First-principles data

| formula | symmetry | case | theory | remark | result |
|---|---|---|---|---|---|
| Ru2MoZr3Si3 | Cm, monoclinic | neutral vacant Zr site (site 1 of 2), 27-atom supercell | r2SCAN | - | density of states within about 0.4 eV of the Fermi level 0.519 states/eV per atom |
| AuPt3Hf4 | Pm, monoclinic | Hg replacing Au, 1/4 substitution | HSE06 | - | density of states within about 0.4 eV of the Fermi level 0.452 states/eV per atom |
| WNbS4 | P1, triclinic | neutral vacant Nb site, 36-atom supercell | HSE12s | - | density of states within about 0.4 eV of the Fermi level 0.404 states/eV per atom |
| Sn3Sc10Sb3 | P31m, trigonal | In replacing Sb, 1/9 substitution | mBEEF | - | density of states within about 0.4 eV of the Fermi level 0.753 states/eV per atom |
| Zr2NaAsTe2 | R-3m, rhombohedral | Ta replacing Zr, 1/8 substitution | HSE06 | - | density of states within about 0.4 eV of the Fermi level 0.213 states/eV per atom |
| Ni2Pd2Co | I4/mmm, tetragonal | neutral antisite Ni on the Co sublattice, 25-atom supercell | PBEsol | - | density of states within about 0.4 eV of the Fermi level 1.346 states/eV per atom; spin polarisation near the Fermi level -64.98 %; net spin moment of the cell 18.41 μB; largest spin moment on one atom 1.962 μB |
| Pt5S2Se6Te2 | P1, triclinic | Bi replacing Te (site 1 of 2), 1/4 substitution | HLE17 | - | density of states within about 0.4 eV of the Fermi level 0.292 states/eV per atom |
| BiTi8Hf4Sb3 | Cm, monoclinic | - | PBEsol | - | density of states within about 0.4 eV of the Fermi level 0.780 states/eV per atom; energy of mixing from HfTi2Sb and HfTi2Bi in the Cmcm structure 2.398 meV/atom |
| ZnZr2Si | Amm2, orthorhombic | - | LDA | - | density of states within about 0.4 eV of the Fermi level 0.676 states/eV per atom |
| Y6SbP2S3 | P-1 | Se substituting for S (site 2 of 2), 1 in 9 | r2SCAN | - | density of states within about 0.4 eV of the Fermi level 0.309 states/eV per atom |
| Sn2InMg9 | P4/mmm, tetragonal | neutral H in an interstitial position, 24-atom supercell | optB86b-vdW | doubtful | density of states within about 0.4 eV of the Fermi level 0.349 states/eV per atom |
| Al5NiRh6 | Cmmm, orthorhombic | - | r2SCAN | - | density of states within about 0.4 eV of the Fermi level 0.321 states/eV per atom; spin polarisation near the Fermi level -39.79 %; largest spin moment on one atom 1.071 μB |